Simulation summary

tetragonal FePtNi (I4mm) by HSE06 (remark: doubtful: it relaxed to a cell whose proportions differ from the given one's by over 8%) -> v$_t$ (polycrystal) 2.560 km s⁻¹, θ$_D$^el 361.3 K